DFT results

Crystal	Symmetry	Case	Method	Remark	Result
fluorosilicate glass (SiOF) with 7% F (modelled as Si36F8O68)	-	reaction Si-F + NH3 → Si-NH2 + HF of one molecule with one Si-F bond, mean over 3 typical bonds	r²SCAN on r²SCAN+rVV10 geometries	the same calculation in r2SCAN+rVV10 missed its lab check on reaction energies; the glass is a bond-switching model	reaction energy ΔE (from the isolated molecule and bare glass, byproduct released as gas, negative if favorable) 0.87 eV
rutile TiO2	P42/mnm	Al on Ti's site, charge -1, atom: O with 1 Al at 1.91 Å and 2 Ti at 1.92 to 1.94 Å, 1.9 Å from the defect	DFT-r2SCAN	-	net Bader charge on O in the ground state -1.28 e; change in O Bader charge relative to the perfect crystal -0.11 e
non-crystalline In–Ga–Zn oxide with [In]:[Ga]:[Zn] = 5:1:6	-	O atom (bonded to 1 In and 3 Zn; 3.45 Å from the defect) at an O vacancy (charge 0; the missing O was bonded to 2 In, 1 Ga and 1 Zn; nearest metals Ga at 1.6 Å, In at 1.8 Å, Zn at 2.3 Å, In at 2.7 Å and In at 3.5 Å)	LAK on r²SCAN geometries	such values missed their lab check; a learned potential made the glass	NQCC C_Q for ¹⁷O -1.06 MHz
m-phase ZrO2 (P21/c), Al dopant at 6.25% of cation sites, O vacancies at 1.56% (charge-compensating) and 1.56% (uncompensated) of O sites	-	zero stress, one Zr30Al2O62 special quasirandom structure (SQS)	DFT-PBEsol	not checked against measurements	shortest pseudocubic lattice parameter 5.126 Å; intermediate pseudocubic lattice parameter 5.172 Å; maximum pseudocubic lattice parameter 5.282 Å
reaction Ru(CH2CHCHCH2)(PhEt)* → Ru(CH2CHCHCH)(PhEt)* + H* on Ru(10-15)	-	PhEt: ethylbenzene	harmonic transition-state theory on rev-vdW-DF2	this method missed its lab check on barriers	200 °C forward rate constant, log10(k/s⁻¹) 6.5; 300 °C forward rate constant, log10(k/s⁻¹) 7.5; 400 °C forward rate constant, log10(k/s⁻¹) 8.2; lg(k_rev/s⁻¹) at 300 °C, site-normalised, unit coverages -6.6; log10 of the reaction probability per gas-surface collision at 300 °C 0.0
gas-phase ion-pair formation e⁻ + ZnEt(NHMe) → ZnEt⁻ + NHMe⁺ (rearranged) + e⁻	-	-	r²SCAN-D4//ωB97X-D3(BJ)	not checked against measurements	minimum energy thermochemically required for the reaction at 0 K 8.47 eV
Σ51 (551)[1-10] symmetric tilt grain boundary in fcc Rh	-	-	DFT-r2SCAN	-	d_min(Rh-Rh) 2.37 Å
amorphous In-Ga-O with In:Ga = 1:1	-	In atom (bonded to 5 O; 3.80 Å from the defect) at an O vacancy holding one H (charge +1; as H on metal; the missing O was bonded to 1 In and 3 Ga; nearest metals Ga at 1.8 Å, In at 2.0 Å, Ga at 2.5 Å, Ga at 2.7 Å and Ga at 3.0 Å)	DFT-r2SCAN	not checked against measurements; a learned potential made the glass; without the cell's charged background, about 0.2 eV higher per unit of positive charge; with the core hole its sign may differ	initial-state In 1s core-level shift (CLS) from the mean In binding energy in the defect-free film 0.23 eV; In 1s binding energy shift without final-state effects, relative to the same atom in the absence of the defect 0.03 eV